{"compound": "Zn/Mo co-substituted GaN in the layered hexagonal phase, kept flat, with cation-site fractions of 6.25% and 2.08%, respectively", "system": "zero pressure, one Ga44Zn3MoN48 SQS", "method": "r2SCAN+rVV10", "effective CN of N": 3.5, "mean interatomic distance from N to its bonded neighbors [Å]": 1.939}
{"compound": "4H-SiC", "system": "Tc_Si defect, Si(k) site, total magnetization 2 μ_B (q = +1) and 1 μ_B (q = 0)", "method": "r2SCAN", "remark": "such energies were too low in their lab check", "vertical PL energy, conduction band electron captured by the defect at q = +1 [eV]": 0.98, "E_abs for electron photoemission to the conduction band from q = 0 (vertical) [eV]": 1.46, "vertical emission energy for radiative capture of a hole by the defect in charge state 0 [eV]": 1.14, "vertical photoionisation energy for hole release from charge state +1 [eV]": 1.62}
{"compound": "Ru(0001) with 1 ML of H in fcc sites", "system": "N atom (in C8H25MoN4; bonded to H, 2 C and Mo) of reacted Mo(NMe2)4 (turned into C8H25MoN4 (with H from the slab, on Ru)), θ = 0.99 nm⁻²", "method": "r2SCAN on r2SCAN+rVV10 geometries", "remark": "other products may be lower", "ground-state Bader charge of N [e]": -1.21, "q_Bader(N) with the core hole (hole charge included) [e]": -1.24, "number of electrons gained by the adsorbate on core-hole formation from Bader analysis, which overestimates the charge transfer": 0.62}
{"compound": "gas-phase reaction Ga(iBu)Cl2 → GaCl2 + iBu", "method": "a collision-limit estimate on r2SCAN-D4//PBE0-D3(BJ)", "remark": "not checked against measurements", "upper bound on log10(k∞/s⁻¹) at 200 °C": -10.8, "upper bound on log10(k∞/s⁻¹) at 300 °C": -5.4, "upper bound on log10(k∞/s⁻¹) at 400 °C": -1.6}
{"compound": "clean (010)-oriented NiSi surface (Pnma convention, b shorter than a and c)", "system": "Cl atom (in AlCl2; bonded to Al, and to Ni of the surface) of reacted AlMeCl2 (split into AlCl2 (on Ni and Si) and CH3 (on Si)), θ = 0.89 nm⁻²", "method": "RPBE ΔSCF on r2SCAN+rVV10 geometries", "remark": "its lab check passed, but had no case like this; the thin slab distorts; the surface is metastable, as it has a lower form; other products may be lower", "Fermi-referenced Cl 2p3/2 XPS binding energy calibrated to a single measured peak [eV]": 198.57}
{"compound": "interstitial La in amorphous Si2N2O", "system": "Fermi level at the middle of the band gap", "method": "PBEsol on r2SCAN geometries", "remark": "not checked against measurements; a learned potential made the glass; the guest binds to a flaw of the glass in some cells", "thermodynamically stable charge state [e]": 1}
{"compound": "Rh", "space_group": "Fm-3m", "system": "hydrostatic tensile loading", "method": "r2SCAN", "remark": "run without spin, though a magnetic state lies lower at the highest stress", "change in volume at 0.8% average linear strain [%]": 2.4, "change in volume at 2% average linear strain [%]": 6.1, "change in volume at 4% average linear strain [%]": 12.5, "change in volume at 6% average linear strain [%]": 19.1, "change in volume at 8% average linear strain [%]": 26.0}
{"compound": "amorphous InGaZnO_x (In/Ga/Zn molar ratio 5/1/3)", "system": "O atom (bonded to 2 In and 2 Zn; 3.97 Å from the defect) at interstitial H (charge +1; as a hydroxyl; nearest metals Ga at 2.4 Å, Zn at 2.5 Å, Zn at 2.6 Å, Zn at 3.1 Å and Ga at 3.2 Å)", "method": "r2SCAN", "remark": "not checked against measurements; a learned potential made the glass; includes a lasting rearrangement of the glass; without the cell's charged background, about 0.2 eV higher per unit of positive charge; with the core hole its sign may differ", "O 1s BE shift (initial state only) vs. mean O BE of the defect-free film [eV]": 0.05, "initial-state ΔBE(O 1s) vs. the same atom without the defect [eV]": 0.05}
{"compound": "Ni", "space_group": "Fm-3m", "system": "H_i defect, ferromagnetic phase, H2 pressure of 1 bar, in the absence of compound formation", "method": "r2SCAN on rescaled RPBE geometries", "remark": "this functional tends to overestimate metals' moments", "base-10 logarithm of the solid solubility of hydrogen at 100 °C in atoms per matrix atom": -5.9, "base-10 logarithm of the solid solubility of hydrogen at 400 °C in atoms per matrix atom": -4.7, "base-10 logarithm of the solid solubility of hydrogen at 800 °C in atoms per matrix atom": -4.1}
{"compound": "4-atom Ti nanocluster on the CH3-capped Si(111) surface, one CH3 per top Si atom", "system": "no chemical reaction with the support", "method": "r2SCAN+rVV10", "remark": "this method missed its lab check; a much lower form may have been missed; rests on an intact structure that is metastable against reacting with the surface; the flat form may be barely stable, or a saddle", "energy of the heaped or upright form less the flat-lying form [eV]": -2.98}
{"compound": "surface reaction SiCl3I(a) → SiCl2I(a) + Cl(a) on the Si termination of hexagonal MoSi2(10-11)", "method": "harmonic transition-state theory on rev-vdW-DF2", "remark": "this method missed its lab check on barriers; the surface itself rearranges", "log10 k_fwd (s⁻¹) at 200 °C": 4.0, "log10 k_fwd (s⁻¹) at 300 °C": 5.5, "log10 k_fwd (s⁻¹) at 400 °C": 6.6, "log10 kb (s⁻¹ per site, unit coverages) at 300 °C": -4.0, "log10 of the reactive sticking coefficient at 300 °C": -6.9}
{"compound": "gas-phase dissociation SiHMe(OEt) → SiHMe + OEt", "method": "r2SCAN-D4//ωB97X-D3(BJ)", "remark": "not checked against measurements; a structure keeps a stray imaginary mode", "BDE(0 K) [eV]": 3.85}